DFT results

Calculations on BaPt2Zn4 (I4/mmm, No. 139) with mBEEF yield a formation energy of -0.39 eV per atom.
With r2SCAN meta-GGA, we obtain for ScTiNbAu (P4mm, No. 99) a lowest optical phonon at the zone centre (negative if imaginary) of 107.3 cm⁻¹.